{"compound": "decomposition of adsorbed SiH2N(C(CH3)(NCH3))(CH3) to adsorbed N,N'-dimethylacetamidinate and adsorbed SiH2 over Ru(10-11)", "system": "Me-amd: N,N'-dimethylacetamidinate", "method": "rev-vdW-DF2", "remark": "this method missed its lab check", "activation barrier relative to the adsorbed reactant [eV]": 0.57}